Crystal & Space group & System & Functional & Remark & Result \\
\hline
NbCo3Al2 & P4/mmm & - & PBEsol & - & density of states within about 0.2 eV of the Fermi level 0.529 states/eV per atom \\
Cd$_{3}$Zn$_{2}$STe$_{4}$ & Cm & at 3 GPa & HSE06 & - & volume 29 Å³/atom \\
NiAs-type titanium(II) telluride & - & - & r2SCAN & without LO-TO splitting & highest zone-center phonon 243 cm-1 \\
TaTi$_{2}$Se$_{4}$Te$_{2}$ & P3m1 & -1% biaxial strain in the (0001) plane & r²SCAN+D3(BJ) & - & lattice constant a 3.515 Å; lattice constant c 20.26 Å; density 6.491 g/cm³; mean distance to the nearest neighbour 2.639 Å; shortest distance from Ti to its first shell of neighbours 2.570 Å; longest distance from Ti to its first shell of neighbours 2.583 Å \\
Ba3RhC3N3 & P63/m & - & r2SCAN & - & volume 22 Å³/atom \\
MgZnSnAl$_{2}$ & I4mm & - & PBEsol & - & density of states within about 0.2 eV of the Fermi level 0.385 states/eV per atom \\
Y2SnTe4 & P-1 & P-1 order & PBEsol & - & electron effective mass 0.43 m_e \\
Hf$_{3}$Cu$_{4}$SiGe & P-6 & - & HSE06 & - & density of states within about 0.2 eV of the Fermi level 0.240 states/eV per atom \\